Computed values

We ran rev-vdW-DF2 on the reaction RhF5* → RhF4* + F* on Si-terminated MnP-type RhSi(011) (axes b < a < c) precovered with 7.6 F per nm² (A = 1.58 nm²) (remark: this method missed its lab check on clean surfaces' barriers; the surface itself rearranges; an adsorbed state may be short-lived; the layer rearranges into a higher form than its reference, and a lower one may exist; the search may have missed a lower arrangement of the layer) and found that its reverse activation barrier from the separately adsorbed products is 3.42 eV. We ran optB88-vdW//rev-vdW-DF2 on the Si2H6* + Cl* → SiH3SiH2* + HCl* step on Si-terminated CoSi2(111) bearing a Cl precoverage of 9.0 atoms per nm² (A = 1.12 nm²) (remark: the same calculation in rev-vdW-DF2 missed its lab check on clean surfaces' barriers; the surface itself rearranges; the layer rearranges into a higher form than its reference, and a lower one may exist; an adsorbed state may be short-lived; the barrier may be too high, as the path starts above the reactants' lowest state; may include a further rebuilding of the surface) and found that its reverse activation barrier from the separately adsorbed products is 1.46 eV. When SiH2Cl2* dissociation into SiHCl2* and H* on Si-terminated Mo3Si(110) with 8.9 preadsorbed Cl atoms per nm² (A = 1.35 nm²) is calculated with rev-vdW-DF2 (remark: this method missed its lab check on clean surfaces' barriers; the layer rearranges into a higher form than its reference, and a lower one may exist; the barrier may be too low, as DFT didn't follow the whole path), the reverse activation barrier from the separately adsorbed products is 1.13 eV. When the reaction H2O* + Cl* → HCl* + OH* on Mo(110) precovered with 5.3 Cl per nm² (A = 1.12 nm²) is calculated with r²SCAN+rVV10//rev-vdW-DF2 (remark: the same calculation in rev-vdW-DF2 missed its lab check on clean surfaces' barriers; an adsorbed state may be short-lived; the saddle has no imaginary mode on a rigid slab; the layer rearranges into a higher form than its reference, and a lower one may exist), the reverse activation barrier from the separately adsorbed products is 0.31 eV.